Al2Si2S5O (Cm, No. 8) by SevenNet-l3i5 (machine-learned potential) => formation energy from the elements -1.0 eV per atom
P3Te2S2 (C2/m) by PET-MAD-S 1.6 (machine-learned potential) => frequency of the lowest Γ-point optical mode (negative values denote imaginary frequencies) -209.1 cm^-1
B6As5Sb (Pm, No. 6), biaxially strained by -1% in the (100) plane by sX-LDA => computed electronic band gap 1.1 eV
monoclinic benzene (C6H6) by rVV10 (remark: doubtful) => hole conductivity effective mass (directional harmonic mean) 2.445 m₀
Hf2CS MAX phase by r2SCAN => crystal density 11.27 g/cc, mean NN distance 2.377 Å, lattice parameter a 3.374 Å, lattice parameter c 11.99 Å, avg. NN distance at the S site (6 neighbors) 2.656 Å; vs lab value: a = 3.36, c = 11.99 Å (MAX phase)
FeMnAl2 (P4/mmm, No. 123) by RPA@PBEsol (remark: doubtful: it includes the strain energy of another functional's geometry) => formation energy from the elements -0.3 eV per atom
W4BC (P2/c) by PET-MAD-S 1.6 (machine-learned potential) => volume 13 Å³ per atom
CaBi2TiO6 (R3, No. 146) by r2SCAN => optical transition energy (median) 6.220 eV
Hf2SnS5Se (P3m1, No. 156), biaxially strained by -1.5% in the (0001) plane by rev-vdW-DF2 (remark: doubtful: the gap is so narrow that the bands may be inverted) => hole conductivity effective mass (directional harmonic mean) 0.295 m₀
MgMnSi (P4/nmm, No. 129), ε = +2.4% along [001], all other strain components zero by r2SCAN => DOS near EF (about ±0.2 eV) 0.523 states/eV per atom, DOS spin polarization near EF -22.18 %, largest local spin magnetic moment μ_spin 2.702 μ_B
PuZn2 (Fd-3m) by PBEsol+SOC => DOS near EF (about ±0.2 eV) 1.710 states/eV per atom, largest local spin magnetic moment μ_spin 4.778 μ_B, maximum on-site orbital magnetic moment (absolute value) 2.100 μ_B
Sr5PbTe6 (P-31m, No. 162) by GAM => formation energy from the elements -1.2 eV per atom